Simulation summary

detailed balance with unit sticking on rev-vdW-DF2 gives SiH2Br2/Mo(321) (remark: this method missed its lab check on binding energies; some starts fell apart, so it may be short-lived) a desorption rate constant at 200 °C, log10(k/s⁻¹) of 5.9, a desorption rate constant at 300 °C, log10(k/s⁻¹) of 7.6 and a desorption rate constant at 400 °C, log10(k/s⁻¹) of 8.8. detailed balance with unit sticking on optB88-vdW//rev-vdW-DF2 predicts that cyclo[CH2CH2CH2CH2CH2CH2] adsorbed on Ru(10-11) (remark: the same calculation in rev-vdW-DF2 missed its lab check on binding energies) has a desorption rate constant at 200 °C, log10(k/s⁻¹) of 6.6, a desorption rate constant at 300 °C, log10(k/s⁻¹) of 8.1 and a desorption rate constant at 400 °C, log10(k/s⁻¹) of 9.1.